Simulation summary

Formula, Symmetry, System, Method, Result
tetragonal ordered Zr2.5Ti0.5Si2, "P4/m, tetragonal", -, PBEsol, density of states within about 0.2 eV of the Fermi level 0.849 states/eV per atom; shear modulus (Hill average) 95.76 GPa; Young's modulus (Hill average) 235.2 GPa; elastic constant C11 283.1 GPa; elastic constant C12 66.45 GPa; elastic constant C13 99.90 GPa
tetragonal Ba2CoAuN, "P4/mmm, tetragonal", at 1.5 GPa, HSE06, density of states within about 0.2 eV of the Fermi level 0.373 states/eV per atom